{"formula": "K3Ca(AsO4)2", "sg": "#12", "xc": "r2SCAN meta-GGA", "formation energy [eV/atom]": -1.96}
{"formula": "NaBaLaH6", "sg": "#143", "xc": "r2SCAN meta-GGA", "formation energy [eV/atom]": -0.56}
{"formula": "Nb5O12F", "sg": "#51", "xc": "r2SCAN meta-GGA", "formation energy [eV/atom]": -2.91}
{"formula": "MnWN2", "sg": "#57", "xc": "r2SCAN meta-GGA", "formation energy [eV/atom]": -0.63}
{"formula": "Cs2Ag2PaTe4", "sg": "#21", "xc": "r2SCAN+rVV10", "formation energy [eV/atom]": -0.82}
{"formula": "Ce4Pu3O12", "sg": "P-1", "xc": "r2SCAN+U", "formation energy [eV/atom]": -3.75}
{"formula": "Pd5PtAg4", "sg": "#123", "xc": "r2SCAN meta-GGA", "formation energy [eV/atom]": -0.05}
{"formula": "CaH4I2O10·4H2O", "sg": "#15", "xc": "r2SCAN+rVV10", "formation energy [eV/atom]": -1.00}
{"formula": "Sc2Rh4GeSi", "sg": "#38", "xc": "r2SCAN meta-GGA", "formation energy [eV/atom]": -0.95}
{"formula": "HfW2Mn9", "sg": "#166", "xc": "r2SCAN meta-GGA", "formation energy [eV/atom]": 0.12}
{"formula": "NbMn4In", "sg": "#216", "xc": "r2SCAN meta-GGA", "formation energy [eV/atom]": 0.03}
{"formula": "K3Al2H9", "sg": "#194", "xc": "r2SCAN meta-GGA", "formation energy [eV/atom]": -0.30}
{"formula": "Sr3Fe2O5Cl2", "sg": "#139", "xc": "r2SCAN+U", "formation energy [eV/atom]": -2.56}
{"formula": "LaYAu2", "sg": "P4/mmm", "xc": "r2SCAN meta-GGA", "formation energy [eV/atom]": -0.85}
{"formula": "Ca6MgZn2", "sg": "#71", "xc": "r2SCAN meta-GGA", "formation energy [eV/atom]": -0.13}
{"formula": "CaGe(BO3)2", "sg": "#148", "xc": "r2SCAN meta-GGA", "formation energy [eV/atom]": -2.60}